Calculated properties

Task: estimate the transition-state theory on r²SCAN+rVV10 result for one CO2 molecule in organosilicate glass (SiCOH) with two methyl groups to three Si (modelled as Si27C18O45H54) (at one cell's bottleneck, centred 2.02 Å from the nearest atom of the undisturbed glass, closest contact O to H 2.14 Å) (remark: not checked against measurements; the glass is a bond-switching model; uncertain by an order of magnitude or more; a real film may be far more permeable).
Answer: log10 of that cell's dilute-gas permeability in mol/(m s Pa) at 25 °C -21.1, log10 of that cell's dilute-gas permeability in mol/(m s Pa) at 200 °C -19.0 and log10 of that cell's dilute-gas permeability in mol/(m s Pa) at 400 °C -17.9

Q: What does transition-state theory on r²SCAN+rVV10 give for one HF molecule in organosilicate glass (SiCOH) with CH3/Si = 1 (Si₂₂C₂₂O₃₃H₆₆ model) (at the migration bottleneck of one glass model, centred 1.2 Å from the nearest atom before gas insertion, tightest contact 1.58 Å from guest H to host O) (remark: not checked against measurements; the glass is a bond-switching model; one of the path's saddles is unconfirmed, so the barrier may be too low; a lower path may be missing; uncertain by an order of magnitude or more; a real film may be far more permeable)?
A: The log10 of that cell's dilute-gas permeability in mol/(m s Pa) at 200 °C is -13.1 and the log10 of that cell's dilute-gas permeability in mol/(m s Pa) at 400 °C is -13.7.

Q: What does transition-state theory on r²SCAN+rVV10 give for one Cl2 molecule in amorphous SiO₂ network (at the bottleneck of one simulation cell, within a ring of 9 Si and 9 O, centered 2.13 Å from the nearest atom of the unperturbed glass, shortest contact Cl···O 2.70 Å) (remark: not checked against measurements; a learned potential made the glass; uncertain by an order of magnitude or more; a real film may be far more permeable)?
A: The log10 of that cell's dilute-gas permeability in mol/(m s Pa) at 200 °C is -31.5, the log10 of that cell's dilute-gas permeability in mol/(m s Pa) at 400 °C is -26.9 and the log10 of that cell's dilute-gas permeability in mol/(m s Pa) at 900 °C is -22.1.

Task: estimate the transition-state theory on r²SCAN+rVV10 result for one NO molecule in BPSG with an atomic ratio B:P:Si = 3:2:14 (modeled as Si₂₈B₆P₄O₇₅) (at one cell's bottleneck, in a ring of 7 Si, 1 B, 3 P and 11 O atoms, centred 2.27 Å from the nearest atom of the undisturbed glass, closest contact O to O 2.57 Å) (remark: not checked against measurements; the glass is a bond-switching model; the search can miss sites where the gas takes an electron or reacts; uncertain by an order of magnitude or more; a real film may be far more permeable).
Answer: log10 of that cell's dilute-gas permeability in mol/(m s Pa) at 25 °C -20.0, log10 of that cell's dilute-gas permeability in mol/(m s Pa) at 200 °C -18.2, log10 of that cell's dilute-gas permeability in mol/(m s Pa) at 400 °C -17.1 and log10 of that cell's dilute-gas permeability in mol/(m s Pa) at 900 °C -16.0

Q: What does transition-state theory on r²SCAN+rVV10 give for one Ar atom in non-crystalline SiO₂ with 1 mol of OH per 6 mol of Si (simulation cell Si₃₆O₇₅H₆) (at the bottleneck of one simulation cell, within a ring of 12 Si and 12 O, centered 2.28 Å from the nearest atom of the unperturbed glass, shortest contact Ar···O 2.77 Å) (remark: not checked against measurements; the glass is a bond-switching model; uncertain by an order of magnitude or more; a real film may be far more permeable)?
A: The log10 of that cell's dilute-gas permeability in mol/(m s Pa) at 25 °C is -20.8, the log10 of that cell's dilute-gas permeability in mol/(m s Pa) at 200 °C is -18.3 and the log10 of that cell's dilute-gas permeability in mol/(m s Pa) at 400 °C is -17.0.

Task: estimate the transition-state theory on rev-vdW-DF2 on r²SCAN+rVV10 geometries result for one H2O molecule in amorphous SiCN:H with a hydrogen content of 39 at.% (simulation cell Si₃₆N₂₂C₂₈H₅₄) (remark: not checked against measurements; the glass is a bond-switching model; may hold only below about 10^3 Pa; for the intact gas, which may also react with the glass; uncertain by an order of magnitude or more; a real film may be far more permeable).
Answer: decadic logarithm of the gas permeability coefficient in mol/(m s Pa), low-concentration limit, 25 °C, median of 5 model cells -17.8

Q: What does transition-state theory on r²SCAN+rVV10 give for one Ar atom in amorphous Ta₂O₅ network (at the bottleneck of one simulation cell, within a ring of 5 Ta and 5 O, centered 0.56 Å from the nearest atom of the unperturbed glass, shortest contact Ar···O 2.55 Å) (remark: not checked against measurements; a learned potential made the glass; bonds of the glass change; uncertain by an order of magnitude or more; a real film may be far more permeable)?
A: The log10 of that cell's dilute-gas permeability in mol/(m s Pa) at 25 °C is -64.3, the log10 of that cell's dilute-gas permeability in mol/(m s Pa) at 200 °C is -45.9 and the log10 of that cell's dilute-gas permeability in mol/(m s Pa) at 400 °C is -36.6.

Task: estimate the transition-state theory on r²SCAN+rVV10 result for one Ar atom in amorphous silicon nitride with 20 at.% incorporated H (SiN:H, simulated as Si₄₄N₆₂H₂₆) (at the bottleneck found in one amorphous cell, encircled by 7 Si and 7 N atoms, centered 1.12 Å from the closest unperturbed network atom, Ar and H making the closest contact at 2.01 Å) (remark: not checked against measurements; the glass is a bond-switching model; uncertain by an order of magnitude or more; a real film may be far more permeable).
Answer: log10 of that cell's dilute-gas permeability in mol/(m s Pa) at 25 °C -103.1, log10 of that cell's dilute-gas permeability in mol/(m s Pa) at 200 °C -70.3 and log10 of that cell's dilute-gas permeability in mol/(m s Pa) at 400 °C -53.7